Simulation summary

1. Sn2GeSiO8 (P2/m): GW (G0W0 from PBE) calculated bandgap 3.30 eV
2. Ag2AlBZrO6 (R3m): SCAN calculated bandgap 1.37 eV
3. HgTeWO6 (P-421m): r2SCAN+rVV10 calculated bandgap 2.75 eV
4. InCu7O4 (C2/m): r2SCANh calculated bandgap 1.00 eV
5. titanium mercury lead carbide (Ti4HgPbC2) (P-6m2): r2SCAN+rVV10 calculated bandgap 0.00 eV
6. tin germanide (SnGe) (C2/m), +2.25% equibiaxial strain in (001), other strain components zero: r2SCAN calculated bandgap 0.00 eV
7. K2Sn2Se5 (C2/c): SCAN calculated bandgap 1.21 eV
8. Ta3Mo4 (C2/m): SCAN calculated bandgap 0.00 eV
9. Co (Fm-3m), +1% uniaxial strain along [111]: WC calculated bandgap 0.00 eV; vs lab value: unstrained Co (A1, Fm-3m): band gap = 0 eV (metallic, no gap)
10. GeY2Sb2Te7 (P3m1), +1.5% equibiaxial strain in (0001): rev-vdW-DF2 calculated bandgap 0.47 eV
11. AlGa6As3Sb4 (R3m): r2SCAN calculated bandgap 0.00 eV
12. yttrium scandium gallium nitride (Y3Sc4GaN8) (Pmmm), uniaxially strained by +2% along [100], zero transverse strain: HSE06+D3(BJ)-ATM calculated bandgap 1.13 eV